Simulation summary

VFe$_4$AlSn$_2$ in R$\bar{3}$m was studied in GGA-PBEsol, where its near-Fermi-level density of states (DOS, window half-width ≈ 0.2 eV) equals 0.456 states/eV per atom, its isotropic shear modulus μ (Hill approximation) equals 103.6 GPa, its Hill Young's modulus E$_H$ equals 266.4 GPa, its elastic stiffness c11 equals 350.2 GPa, its elastic stiffness c12 equals 136.1 GPa and its elastic stiffness c13 equals 138.5 GPa. V$_7$Pt in I4/mmm was studied in PBEsol+SOC, where its near-Fermi-level density of states (DOS, window half-width ≈ 0.2 eV) equals 0.750 states/eV per atom.